First-principles data

Within HISS, oxygen vacancy (V_O) close to the interface between amorphous ZrO₂ and amorphous Al₂O₃ (5.4 Å into the amorphous ZrO2 from interface 1) (remark: one site in one model; a metastable level in HSE06; the glass itself may hold the carrier; a lower structure may be missing; the same calculation in HSE06 missed its lab check) is found to have a (+2/+1) charge transition level above the VBM of amorphous ZrO₂ of 4.86 eV.